DFT results

compound	space group	theory	result
As2OSeS	P1	HSE06+D3(BJ)	volume per atom 20 Å3/atom
BeLiSb	No. 129	DFT-PBEsol	lowest Γ-point phonon frequency excluding acoustic modes (imaginary reported as negative) 59.83 1/cm